Computed values

According to r²SCAN, tetragonal In₄PAs₂Sb [I4̄2m] has a V/N of 29.3 Å^3/atom.

At the vdW-DF3-opt1 level, monoclinic La₄AsPBr₄ [C2/m] shows a V/N of 31.3 Å^3/atom.

At the r²SCAN level, cubic Ti₂Rh intermetallic [Fd3̄m] shows a density of states N(E) averaged over approximately E_F ± 0.2 eV of 1.702 states/eV per atom.

At the rev-vdW-DF2 level, PbNb2GaSb2 [P-4m2] (remark: without LO-TO splitting) shows a highest phonon wavenumber at q = 0 (without LO–TO splitting) of 205 cm^-1.

According to GGA-PBEsol, orthorhombic Ca₃Mn₂O₅ (calcium manganese oxide) [Immm] has a Poisson's ratio ν_H in the Hill approximation of 0.226, a polycrystalline longitudinal elastic wave velocity v_l of 7.453 km/s, a transverse acoustic velocity v_T in polycrystalline form of 4.432 km/s and a Debye temperature from elastic constants of 638.2 K.

According to r²SCAN, tetragonal TaVTi₄Ga₂ intermetallic [I4/mmm] (-2% biaxial strain in the (001) plane) has a net magnetization of 0.07 μB per atom.

According to HSE, tetragonal Sc₃Co₂Ga intermetallic [P4/mmm] (-2.4% uniaxial strain along [001]) (remark: without LO-TO splitting) has a highest phonon wavenumber at q = 0 (without LO–TO splitting) of 277 cm^-1.

At the BLYP level, trigonal ScRbGeCl₆ [P312] (remark: without LO-TO splitting) shows a highest phonon wavenumber at q = 0 (without LO–TO splitting) of 278 cm^-1.